DFT results

Pt3S2Te2Se2, two-dimensional (2D) nanosheet, strained -1% along both in-plane axes | PBE0@PBE | computed smallest direct gap 1.895 eV
C6H14N4O4Te2 [P-1, #2] | HSE06+D3(BJ) (remark: doubtful) | electron effective mass 3.19 electron masses
Ru5Co3 [Im-3m, #229] | RPA@PBEsol (remark: doubtful: it includes the strain energy of another functional's geometry) | formation energy 0.44 eV per atom
bismuth tungsten oxide (Bi2WO6) [Aea2, #41], (001) biaxial strain, ε = -1.5% | HSE06 hybrid DFT | electron effective mass 1.36 electron masses
In2Ga5P7 [R3m] | r2SCAN meta-GGA | computed band gap 1.27 eV
InAl2 [P-3m1] | DFT (PBEsol) (remark: without LO-TO splitting) | highest zone-center phonon 255 cm⁻¹
L11 PtCu [R-3m] | DFT (PBEsol) | density of states within about 0.2 eV of the Fermi level 0.421 states/eV per atom | mean Fermi velocity 7.412 10⁵ m/s | shear modulus (Hill average) 89.79 GPa | Young's modulus (Hill average) 238.4 GPa | elastic constant C11 407.8 GPa | elastic constant C12 163.2 GPa
aluminium diboride (AlB2) [P6/mmm, #191] | DFT (PBEsol) | lowest optical phonon at the zone centre (negative if imaginary) 297.1 cm⁻¹